Within PET-OMAD-S (machine-learned potential), triclinic Cu2SiSeS3 (P1) is found to have a ΔHf of -0.34 eV per atom. Within MACE-MPA-0 (machine-learned potential), tetragonal SnMn3 (P4mm) (remark: doubtful) is found to have a ΔHf of 0.10 eV per atom. Within HSE, tetragonal CdPtMg2Sr (I4mm) (remark: doubtful: it includes the strain energy of another functional's geometry) is found to have a ΔHf of -0.53 eV per atom. Within r²SCAN, rhombohedral ZrCoF6 (R-3) is found to have a ΔHf of -3.35 eV per atom.